First-principles data

DFT (PBEsol) gives the Al4LaY5(101) surface (P4/mmm) (10.5 Å thin film) a surface energy σ of 1.33 J/m^2.

SOGGA gives a thin film exposing the (110) face of AlSiY (thickness ≈ 7 Å, indices referred to the ordered cell, In substituted for the outermost Al) a DOS within ~0.2 eV of EF of 0.463 states/eV per atom.

MACE-MPA-0 (machine-learned potential) gives the (110) surface of rutile TiO2 (P42/mnm) (13.0 Å film) a surface energy σ of 0.28 J/m^2. Measurements on TiO2 (rutile, P42/mnm) find a mean surface energy of 2.2 J/m² (calorimetry).

r2SCAN meta-GGA predicts that a sheet of Hf4S7Se has an E_vac − E_VBM of 6.40 eV.

DFT (PBEsol) gives N substituting for O (site 3 of 4) in CdMg6O8Zn (C2/m) (with 12.5% nitrogen) (remark: doubtful: the moment doesn't fit the electron count, so bands are partly filled on this k-mesh) a total spin moment ms of the cell of 0.750 μ_B and a largest on-site spin moment of 0.439 μ_B.

HSE06 hybrid DFT predicts that a sheet of BiAsSe3 (R3m) (3 layers) has a conduction band minimum below the vacuum level of 4.96 eV.

BEEF-vdW predicts that a neutral P interstitial in Al2Ga3InP6 (C2) (36-atom host supercell, chemical potentials taken from the elemental phases) (remark: doubtful: it includes the strain energy of another functional's geometry) has a formation enthalpy of 3.38 eV.

SCAN+rVV10 gives Mg5ZnGeO8 (Immm) a calculated energy band gap of 4.20 eV.